Calculated properties

NaLaVO₄ (P4/nmm), -1.5% uniaxial strain along [001] by r2SCAN meta-GGA (remark: not the ground state) -> maximum local spin moment 0.766 Bohr magnetons, energy relative to the unstrained structure 0.795 meV per atom, uniaxial normal stress (compression negative) -1.333 GPa
Ta₂Ti₄C₃ (P3m1) by DFT (PBEsol) -> volume per atom 13.1 Å^3/atom
ordered ZrSe₁.₅Te₀.₅ (P3m1) by HSE06+D3(BJ) -> lowest zone-center optical phonon frequency (negative if imaginary) 33.16 cm-1
D022 VAl₃ (I4/mmm), +4.5% shear strain between [100] and [001] by DFT (PBEsol) -> calculated bandgap energy 0.00 eV
Ca₄AuCu (I422), -1% biaxial strain in the (001) plane by r2SCAN meta-GGA -> strain component in the direction normal to (001) 0.628 %
Ge₃N₄ (P31c), +2.4% uniaxial strain along [11-20] by HSE06 hybrid DFT -> calculated bandgap energy 3.58 eV
InGa₂B₂P₅ (R3m) by r2SCAN meta-GGA -> volume per atom 17.7 Å^3/atom
ordered Mg₀.₆Zn₀.₄O (R3̄m) by LMBJ -> calculated bandgap energy 5.01 eV
SO₂Cl₂ (Fdd2), at 6 GPa by r2SCAN+D3(BJ) (remark: without LO-TO splitting) -> ω_max(Γ) 1433 cm-1
Ag₂LaCu (F4̄3m) by r2SCAN meta-GGA -> volume per atom 21.3 Å^3/atom
TiRu5Al4 (P4/mmm) by r2SCAN meta-GGA -> ΔEf -0.75 eV atom⁻¹
ZrTa₂W₃ (P4/mmm) by HSE06 hybrid DFT -> density of electronic states g(E) within roughly 0.2 eV on either side of the Fermi level 0.828 states/eV per atom
HfTiZnIn (P4mm), +1.2% biaxial strain in the (001) plane by rev-vdW-DF2 -> volume per atom 18.6 Å^3/atom
ordered Zr₀.₅Ti₀.₅Si (P2₁/m) by DFT (PBEsol) (remark: without LO-TO splitting) -> ω_max(Γ) 428 cm-1
BeNbOsGa (F4̄3m) by CAM-B3LYP -> volume per atom 13.9 Å^3/atom
KRbMgZn₂Se₄ (Cm) by DFT (PBEsol) (remark: doubtful) -> harmonic average of the effective mass of holes over crystal directions 1.012 m0